DFT results

Calculations on cadmium nickel sulfide (CdNiS$_2$) (space group #160) with PET-OMat-S (machine-learned potential) (remark: without LO-TO splitting) yield a maximum zone-center phonon frequency (no LO-TO splitting) of 334 cm^-1.
With vdW-DF-C09, we obtain for SbVSe$_4$ (space group #194) a density of states within about 0.4 eV of the Fermi energy of 0.633 states/eV per atom, a near-E$_F$ spin polarization of 44.68 % and a largest local spin magnetic moment μ$_{spin}$ of 1.279 Bohr magnetons.